DFT results

We ran optPBE-vdW on orthorhombic TiRu$_{2}$IrAl$_{2}$ [Cmmm, no. 65] and found that its formation energy from the elements is -0.85 eV atom⁻¹.
When monoclinic Cd$_{2}$Ge$_{2}$As$_{3}$P [C2, no. 5] is calculated with r²SCAN, the formation energy from the elements is -0.16 eV atom⁻¹.
When orthorhombic Y$_{2}$Sc$_{2}$GaN$_{5}$ [Immm, no. 71] is calculated with GGA-PBEsol, the formation energy from the elements is -1.50 eV atom⁻¹.
When cubic Ba$_{2}$VSbO$_{6}$ [Fm$\bar{3}$m, no. 225] is calculated with GGA-PBEsol, the formation energy from the elements is -2.37 eV atom⁻¹.
We ran SCAN on cubic RhAl$_{3}$ [Pm$\bar{3}$n, no. 223] and found that its formation energy from the elements is -0.75 eV atom⁻¹.
We ran PET-MAD-S 1.6 (machine-learned potential) on FrCsPtH2 [Cmcm] (remark: doubtful: it relaxed to a cell whose proportions differ from the given one's by over 8%) and found that its formation energy from the elements is -0.38 eV atom⁻¹.
When monoclinic NaAg$_{3}$Sr$_{2}$S$_{4}$ [Cm, no. 8] is calculated with BEEF-vdW, the formation energy from the elements is -1.13 eV atom⁻¹.
We ran GGA-PBEsol on monoclinic Lu$_{2}$BiPO$_{8}$ [C2, no. 5] and found that its formation energy from the elements is -2.48 eV atom⁻¹.
When trigonal SnZn$_{3}$Se$_{3}$Te [P3m1, no. 156] is calculated with PET-OMat-S (machine-learned potential), the formation energy from the elements is -0.50 eV atom⁻¹.
When Hf₄AuN₂S [P6̄m2] is calculated with r2SCAN+SOC, the formation energy from the elements is -1.44 eV atom⁻¹.
When ZnCuSnSiAs4 [I-4] is calculated with DFT-LDA, the formation energy from the elements is -0.06 eV atom⁻¹.
When trigonal MoCdInF$_{6}$ [P312, no. 149] is calculated with DFT-LDA (remark: doubtful: it relaxed to a cell whose proportions differ from the given one's by over 8%), the formation energy from the elements is -2.14 eV atom⁻¹.
When tetragonal LaFe$_{2}$In$_{2}$B [P4/mmm, no. 123] is calculated with DFT-LDA (remark: doubtful: it includes the strain energy of another functional's geometry), the formation energy from the elements is -0.23 eV atom⁻¹.
We ran GGA-PBEsol on hexagonal Tl$_{3}$CO$_{3}$F [P6$_{3}$/m, no. 176] and found that its formation energy from the elements is -1.27 eV atom⁻¹.
When monoclinic ZrTeS$_{4}$ [P2/m, no. 10] is calculated with r2SCAN+D3(BJ), the formation energy from the elements is -0.94 eV atom⁻¹.
We ran rSCAN on orthorhombic CaAuSi [Pmma, no. 51] (remark: doubtful: it includes the strain energy of another functional's geometry) and found that its formation energy from the elements is -0.62 eV atom⁻¹.
We ran r²SCAN on HfTaW4C4 [P2/m] and found that its formation energy from the elements is -0.36 eV atom⁻¹.
When monoclinic Ti$_{2}$HgCl$_{4}$ [C2/m, no. 12] is calculated with rVV10, the formation energy from the elements is -1.42 eV atom⁻¹.
When ScGa2Al3 [P-4m2] is calculated with r²SCAN, the formation energy from the elements is -0.24 eV atom⁻¹.
When cubic Hf$_{2}$RuPd [Fm$\bar{3}$m, no. 225] is calculated with PET-OMat-S (machine-learned potential), the formation energy from the elements is -0.66 eV atom⁻¹.
When rhombohedral Al$_{4}$PAsSb$_{2}$ [R3m, no. 160] is calculated with r²SCAN, the formation energy from the elements is -0.41 eV atom⁻¹.
We ran r²SCAN on trigonal In$_{3}$As$_{2}$Sb [P31m, no. 157] and found that its formation energy from the elements is -0.32 eV atom⁻¹.
When Ti5Ir4Al [P4/mmm] is calculated with HSE, the formation energy from the elements is -0.80 eV atom⁻¹.
We ran MACE-MPA-0+D3(BJ) (machine-learned potential) on trigonal Mg$_{2}$Ga$_{2}$S$_{3}$Te$_{2}$ [P$\bar{3}$m1, no. 164] and found that its formation energy from the elements is -0.95 eV atom⁻¹.